Computed values

At the r2SCAN level, a (101) slab of LaRhIn5 (#123) shows a WF of 3.16 eV.
According to a photodiode's simulation (drift-diffusion, with HSE06's gap and AMSET on r²SCAN's bands), HfSnO4 (#65) has a photodiode saturation current density of 2673.9 A/cm² and a quantum efficiency η at λ = 193 nm of 100 %.
At the r2SCAN level, AuCu3-type YSn3 (#221) shows a shear elastic modulus of 14 GPa and an E of 40 GPa.
According to r2SCAN, SiTeS (#12) (remark: with spin-orbit coupling) has an energy above the convex hull of competing phases of 31 meV/atom.
At the Boltzmann equation in r²SCAN level, β-Li3TaO4 shows an off-diagonal fraction κ_OD/κ_L at 300 K (BTE, r2SCAN) of 22.74 %, a r2SCAN Boltzmann-transport lattice thermal conductivity anisotropy (highest/lowest direction) at 300 K of 1.08, a κ_lat along the lowest-conductivity axis (T = 300 K, r²SCAN) of 2.87 W m⁻¹ K⁻¹, a mean relative spectral width of the phonon modes at 300 K from Boltzmann transport theory at the r²SCAN level of 4.33 % and a BTE-calculated mean phonon thermal conductivity κ_ph at 300 K using the r²SCAN functional of 2.95 W m⁻¹ K⁻¹.
According to r2SCAN, a (001) slab of Rb2CuTaTe4 (#70) has an ionization potential of 4.30 eV.
According to r2SCAN, B2 LuAu (#221) has an enthalpy of formation of -0.92 eV atom⁻¹.
At the HSEsol level, InGeTe (R-3m) shows an enthalpy of formation of -0.25 eV atom⁻¹.
According to an independent-particle absorption spectrum (r²SCAN, shifted to HSE06's gap), Sr4Ta6O19 (#197) (gap: HSE06, wavelength: 589, thickness: 500) has a calculated offset of the absorption edge above E_g of 0.74 eV, a RI at 589 nm of 2.03 and a birefringence (λ = 589 nm) of 0.000.
According to r²SCAN+U with independent particles and r²SCAN+U's gap, at 589 nm, Gd2Mo3O12 (C2/c) has a birefringence at 589 nm (if below the direct band gap) of 0.119 and a n at 589 nm (for ħω < direct E_g) of 2.32.
At the strained cells' stresses (r²SCAN+rVV10) level, Sn2SeS (#11) (temperature: 600, bands: hse06, carriers: holes, doping: 19) shows a longitudinal modulus used as AMSET input of 59 GPa.
At the r2SCAN level, Ti2Si3 (#69) shows a net transport spin polarization along the majority-spin direction of 0.00 %, a minimum plasma frequency over all directions of 2.11 eV, a largest plasma energy ħω_p along any direction of 2.63 eV, an electron mean free path–resistivity product λρ_0 of 36.1 10⁻¹⁶ Ω m², a best-axis ρλ product of 29.4 10⁻¹⁶ Ω m² and a product of bulk resistivity and mean free path along the least favourable axis of 43.6 10⁻¹⁶ Ω m².
According to r2SCAN, Ca2RuO4 (P21/c) has a total magnetic moment per atom of 0.29 μ_B/atom.
At the r2SCAN level, Ag2Zn7 (#63) shows an enthalpy of formation of -0.04 eV atom⁻¹.
At the r2SCAN level, a (411) slab of Ta5Ga3 (#140) shows a surface energy per unit area of 2.47 J/m2.
According to r2SCAN, Bi2In4O9 (#55) has a total magnetic moment per atom of 0.00 μ_B/atom.
According to r2SCAN, CuSbAs2 (#31) has a density of 5.76 g/cc, an energy above the convex hull of competing phases of 9 meV/atom, a crystal binding energy relative to isolated atoms of 3.04 eV atom⁻¹ and a Fermi-level density of states of 0.08 per eV per atom.
According to HSE06, on the structure from r²SCAN+U, of the electrons alone, at long wavelengths, SrCu3Sn4O12 (#204) has a refractive index n (HSE06) of 2.068 and an optical birefringence from the HSE06 hybrid functional of 0.000.
According to r²SCAN+rVV10, from the Fermi surface, Sc5Ga2Bi2 (#64) has an average unscreened plasma frequency of 1.06 eV.
According to r2SCAN, Sr3Lu4O9 (R3) has a bulk modulus B_0 of 127 GPa.
According to r2SCAN, YBiSe3 (#160) has a total magnetic moment per atom of 0.00 μ_B/atom.
At the r2SCAN level, ThZnAsN (#166) shows a calculated smallest direct band-gap energy E_g,dir of 1.08 eV.
At the r2SCAN level, Sc2InO (P63/mmc) (temperature: 300, grain: 20) shows a four-phonon scattering rate of heat-carrying phonons normalized to their total rate at 300 K (Boltzmann equation, r2SCAN functional) of 9.7 % and a phonon mean-free-path at a normalised accumulated thermal conductivity of 0.5 at 300 K (Peierls–Boltzmann equation, r²SCAN) of 21.3 nm.
At the r2SCAN level, BaAgZn (#187) shows a density of 5.93 g/cc, an energy above the convex hull of competing phases of 20 meV/atom, a crystal binding energy relative to isolated atoms of 2.37 eV atom⁻¹ and a Fermi-level density of states of 0.68 per eV per atom.
At the r2SCAN level, the (001) surface of SrNiAl4 (Pmma) (no spin) shows a surface energy per unit area of 0.85 J/m2.
According to r2SCAN, TiNbAl2Ge2 (Amm2) (spin-orbit: if heavy) has a r2SCAN resistivity of a square wire of width 8 nm at 300 K, including any spin-orbit correction of 34.6 micro-ohm cm.
At the HSE06 level, Y3SbO7 (Cmcm) shows a total magnetic moment per atom of 0.00 μ_B/atom.
At the HSE06 level, LuBiO3 (#161) shows a calculated smallest direct band-gap energy E_g,dir of 4.44 eV.
According to r²SCAN's bands fitted to HSE06's (with spin-orbit coupling), zinc-blende GaAs has an E_CBM − E_VBM of the bands used (HSE06+SOC) of 1.34 eV.
At the r2SCAN level, Mg3ZnO4 (#8) shows a lattice thermal conductivity along the most conductive direction at 300 K (BTE, r2SCAN) of 41.40 W m⁻¹ K⁻¹.
At the r²SCAN+rVV10 level, wurtz-stannite Cu2CdSnS4 shows a density of 4.83 g/cc, an energy above the convex hull of competing phases of 10 meV/atom and a crystal binding energy relative to isolated atoms of 3.69 eV atom⁻¹. In experiments on Cu2CdSnS4 (stannite, I-42m), the density is 4.778 g/cm³ (300 K, X-ray).
At the r2SCAN level, a (041) slab of Nd2Co2In (#65) shows a WF of 3.39 eV.